Simulation summary

compound & space group & system & theory & remark & result \\
\hline
L12 ZrAl3 & Pm-3m & - & DFT (r2SCAN) & - & DOS within ~0.2 eV of E$_F$ 0.436 states/eV per atom; average electron speed at the Fermi level 7.483 10⁵ m/s \\
SrCa$_2$Ga$_4$ & Immm & +3.6% biaxial strain in the (001) plane & MS-PBEl & - & DOS within ~0.2 eV of E$_F$ 0.573 states/eV per atom; strain-induced change in total energy 18.43 meV atom⁻¹; mean in-plane normal stress in the tension-positive convention 2.657 GPa \\
CaZn & Pm$\bar{3}$m & - & DFT (PBEsol) & - & DOS within ~0.2 eV of E$_F$ 0.662 states/eV per atom; average electron speed at the Fermi level 6.184 10⁵ m/s; orientationally averaged unscreened plasma frequency 5.934 eV; directionally averaged resistivity–mean free path product 10.36 10⁻¹⁶ Ω m² \\
Hf$_2$InN & P6$_3$/mmc & - & OFR2 & - & DOS within ~0.2 eV of E$_F$ 0.351 states/eV per atom \\
AgAu$_2$InSb$_2$ & P$\bar{4}$m2 & - & DFT (PBEsol) & - & DOS within ~0.2 eV of E$_F$ 0.338 states/eV per atom; orientationally averaged unscreened plasma frequency 4.641 eV; Drude ħω_p (ab-plane component) 4.543 eV; ħω_p,c 4.831 eV; directionally averaged resistivity–mean free path product 17.53 10⁻¹⁶ Ω m²; in-plane ρλ product 17.66 10⁻¹⁶ Ω m² \\
CaRu2GeAs & I4mm & -0.5% biaxial strain in the (100) plane & rVV10 & - & DOS within ~0.2 eV of E$_F$ 0.569 states/eV per atom; strain-induced change in total energy 0.515 meV atom⁻¹; mean in-plane normal stress in the tension-positive convention -0.899 GPa \\
TiNbP$_2$ & P$\bar{3}$m1 & on the lattice of TiWP2 & DFT (LDA) & - & DOS within ~0.2 eV of E$_F$ 0.676 states/eV per atom; average electron speed at the Fermi level 3.215 10⁵ m/s \\
ordered Ba$_{0.5}$Sr$_{0.5}$CdZn & P$\bar{3}$m1 & on the lattice of BaSrAg2Zn2 & DFT (r2SCAN) & doubtful & DOS within ~0.2 eV of E$_F$ 0.772 states/eV per atom \\
cubic perovskite BaNbO$_3$ & Pm$\bar{3}$m & - & DFT (LDA) & - & DOS within ~0.2 eV of E$_F$ 0.236 states/eV per atom \\
La$_2$TiNbGe$_2$ & P$\bar{4}$m2 & on the lattice of Y2TiNbGe2 & HISS & - & DOS within ~0.2 eV of E$_F$ 0.593 states/eV per atom \\
WRuN & P2/m & - & HISS & - & DOS within ~0.2 eV of E$_F$ 0.353 states/eV per atom \\
Zr$_3$Rh$_2$AuAl$_3$ & P$\bar{6}$2m & - & rMS-RPBEl & doubtful: the average over energy may be far from the value at the Fermi level itself, and can even change the other way & DOS within ~0.2 eV of E$_F$ 0.380 states/eV per atom \\